Simulation summary

Within RPBE//r2SCAN+rVV10, the reaction 1/2 O2(g) → O(surface) on initially bare TiN(100), after adsorbing 22.4 O per nm² (0.71 nm² cell) (remark: not checked against measurements; a rebuilt layer, which a real surface needn't reach; the slab may be too thin) is found to have a mean reaction energy (from zero up to this coverage) of -2.57 eV and a mean reaction energy (from 16.8 per nm² up to this coverage) of -1.64 eV.

Within r2SCAN+rVV10//rev-vdW-DF2, the reaction Rh(C2H4)(PF3)2* → Rh(PF3)2* + C2H4* on Al/Rh-terminated RhAl(110) (remark: the same calculation in rev-vdW-DF2 missed its lab check; no saddle was found on the path) is found to have an energy of the proposed path's top above the adsorbed reactant of 0.32 eV.

Within ωB97M-V/SMD//B3LYP-D4, breaking of the Si–O bond in the SiO₂ model compound Si(OH)₂F-OSiH₃ by ethanoic acid under aqueous conditions (explicit solvation by 3 further H2O, 1 mol dm⁻³ etchant, by an associative mechanism) (remark: this method missed its lab check; the change with temperature is unreliable) is found to have a Gibbs energy barrier at 80 °C (largest rise from the reactants or any minimum reached first) of 87.9 kJ/mol and a log10 of the Eyring rate per bond in s⁻¹ (80 °C, 1 mol/L of etchant) of -0.1.

Within HSE06 hybrid DFT, near-interface oxygen vacancy in a-Al₂O₃/a-SiO₂ (1.2 Å from interface 2 in a-Al₂O₃, coordinated by 2 Al) (remark: one site in one model; includes a wider rearrangement of the stack; not converged with the cell's size; a lower structure may be missing; this method missed its lab check) is found to have a transition level above valence band of amorphous Al2O3 (+2/0) of 2.68 eV, a transition level below conduction band of amorphous Al2O3 (+2/0) of 2.75 eV, a transition level above valence band of amorphous SiO2 (+2/0) of 3.17 eV and a transition level below conduction band of amorphous SiO2 (+2/0) of 4.31 eV.